Computed values

GGA-PBEsol gives the (010) facet of GaNbO4 (No. 30) (7.0 Å film) an EA of 5.6 eV.
SevenNet-l3i5 (machine-learned potential) predicts that Sn(Bi) in Pd2BiO4 (No. 2) (1 in 4) has a substitution energy E_sub of 0.0 eV.
OFR2 gives Zr2Ta3Ir (No. 194) a density of states within about 0.4 eV of the Fermi energy of 0.732 states/eV per atom.
r2SCAN+rVV10 gives In(Al) in La3Al2O7 (No. 139) (1 in 8) a density of states within about 0.4 eV of the Fermi energy of 0.144 states/eV per atom.
r²SCAN gives La2Au3AgAl4 (No. 115) a density of states within about 0.4 eV of the Fermi energy of 0.501 states/eV per atom.
LDA gives the (010) facet of V2CuGa (No. 11) (7.8 Å film) a work function Φ of 4.3 eV.
BEEF-vdW predicts that the (100) facet of HfAu5 (No. 12) (4.4 Å film) has a density of states within about 0.2 eV of the Fermi energy of 0.469 states/eV per atom.
GGA-PBEsol predicts that Lu substituting for Sc in Sc2RuNi (Fm-3m) (1 in 16) has a substitution energy E_sub of 0.3 eV.
mBEEF predicts that the (001) facet of Ru2Ni (No. 63) (10.5 Å film) has a work function Φ of 5.1 eV.
LDA predicts that B1 InAs has a density of states within about 0.4 eV of the Fermi energy of 0.485 states/eV per atom.
MS-PBEl gives Fe(V) (next to 3 Ge and 7 Si) in V2Mo2Ge3Si5 (No. 38) (1 in 6) (remark: doubtful: it includes the strain energy of another functional's geometry) a substitution energy E_sub of 1.0 eV.
PET-OMat-S (machine-learned potential) predicts that CoAgAl2 (Fm-3m) has a longitudinal wave speed c_L in a polycrystal of 5.267 km s⁻¹, a S-wave velocity of the polycrystalline material of 2.460 km s⁻¹ and a Debye temperature Θ_D from the average sound velocity of 342.4 K.
rVV10 gives Mo2NbVSe8 (No. 25) a density of states within about 0.4 eV of the Fermi energy of 0.585 states/eV per atom, an electron spin polarization in an energy window around E_F of -7.15 %, a G_VRH of 24.62 GPa, a Young's modulus (Voigt–Reuss–Hill average) of 62.86 GPa, a highest Gamma-point phonon wavenumber of the calculated cell of 312.3 1/cm and a largest atomic spin magnetic moment of 0.534 Bohr magnetons.
rev-vdW-DF2 predicts that the (11-20) facet of LaAuZnAs2 (No. 156) (8.6 Å film) has an EA of 3.5 eV.
r²SCAN predicts that the (110) facet of Ru2Co2NiSi10 (No. 12) (9.1 Å film) has a surface energy per unit area of 1.8 J/m2.
GGA-PBEsol gives the (110) facet of Ca5AuZn4 (No. 123) (5.1 Å film) a surface energy per unit area of 0.7 J/m2.
r2SCAN+D3(BJ) predicts that Ba3SrO8 (No. 71) has an electron band mass of 0.60 mₑ.
PET-OMat-S (machine-learned potential) predicts that LuPdAu3 (No. 8) has a G_VRH of 39.78 GPa, a Young's modulus (Voigt–Reuss–Hill average) of 107.6 GPa, a highest Gamma-point phonon wavenumber of the calculated cell of 127.8 1/cm, an alloy formation enthalpy from the I4/m parent compounds LuPd4 and LuAu4 of -31.94 meV per atom, a ν_VRH of 0.352 and a longitudinal wave speed c_L in a polycrystal of 3.327 km s⁻¹.
GGA-PBEsol predicts that LaRh2NiGa4 (No. 166) has an elastic stiffness c33 of 152.7 GPa, an elastic stiffness c44 of 51.50 GPa, a ν_VRH of 0.326, a longitudinal wave speed c_L in a polycrystal of 4.622 km s⁻¹, a S-wave velocity of the polycrystalline material of 2.346 km s⁻¹ and a Debye temperature Θ_D from the average sound velocity of 307.1 K.
optPBE-vdW predicts that Co7CuAg2 (No. 38) (remark: doubtful: it includes the strain energy of another functional's geometry) has a ΔE_f of 0.2 eV atom⁻¹.
HSE06 predicts that K2FeO6I (No. 225) (remark: not the ground state) has a theoretical widest band gap in the vicinity of the Fermi level of 1.553 eV, a theoretical occupied-unoccupied gap of 1.553 eV and a largest atomic spin magnetic moment of 4.229 Bohr magnetons.
CHGNet 0.3.0 (machine-learned potential) predicts that the (110) facet of MnNi2Zn (No. 225) (8.0 Å film) has a surface energy per unit area of 1.0 J/m2.
GGA-PBEsol gives the (11-20) facet of KZn4P3 (No. 166) (6.0 Å film) an EA of 3.8 eV.
GGA-PBEsol gives a slab cut parallel to the (001) plane of Pt2Cu (about 11 Å thick, with Ni for the outermost Pt) a ⟨d_NN⟩ of 2.489 Å, a geometric thickness (center to center of the outermost atoms) of 8.520 Å and a substituent–host NN distance in the slab of 2.419 Å.
GGA-PBEsol predicts that InAu3Sn3 (No. 148) (remark: without LO-TO splitting) has a top zone-centre optical mode of 145 1/cm.
HSE06 gives the (010) facet of MnPt2Zn8 (No. 71) (10.5 Å film) (remark: not the ground state) a density of states within about 0.2 eV of the Fermi energy of 0.264 states/eV per atom and a largest atomic spin magnetic moment of 4.367 Bohr magnetons.
rMS-RPBEl predicts that Ga(In) (6-fold site) in CaMnIn4Se8 (No. 160) (1 in 8) has a density of states within about 0.4 eV of the Fermi energy of 0.114 states/eV per atom, an electron spin polarization in an energy window around E_F of 68.45 %, a net spin magnetization integrated over the cell of 9.861 Bohr magnetons and a largest atomic spin magnetic moment of 4.303 Bohr magnetons.
LDA predicts that Bi substituting for Sb (site 2 of 3) in In5AlSb6 (P-4m2) (1 in 24) has a theoretical occupied-unoccupied gap of 0.000 eV.
LAK gives S(P) in CrP (No. 187) (25% S) a density of states within about 0.4 eV of the Fermi energy of 0.467 states/eV per atom.
HSE06 predicts that Zr(Sr) (4-fold site) in Sr3Mg2 (No. 127) (1 in 18) (remark: doubtful) has a substitution energy E_sub of 2.3 eV.
r2SCAN+D3(BJ)+SOC predicts that BaSr2Te3 (No. 15) has a hole effective mass m_h* harmonically averaged over directions of 0.354 mₑ.
GGA-PBEsol gives N(Se) (site 1 of 6) in MgCd2Se3 (No. 1) (1 in 12) a substitution energy E_sub of 3.2 eV.